First-principles data

## amorphous InGaZnO₄ generated with a cooling rate of 270 K/ps, Ga atom (bonded to 4 O; to 5 O without the defect; 2.35 Å from the defect) at an O vacancy holding one H (charge +1; as H on metal; the missing O was bonded to 2 In and 2 Ga; nearest metals Ga at 1.8 Å, In at 2.1 Å, Ga at 2.3 Å, In at 2.5 Å and In at 3.6 Å)
r2SCAN results
remark: not checked against measurements; a learned potential made the glass; without the cell's charged background, about 0.2 eV higher per unit of positive charge; with the core hole its sign may differ
Ga 1s binding energy shift in the initial-state approximation, relative to the Ga mean in the pristine film: 0.63 eV
Ga 1s binding energy shift without final-state effects, relative to the same atom in the absence of the defect: 0.34 eV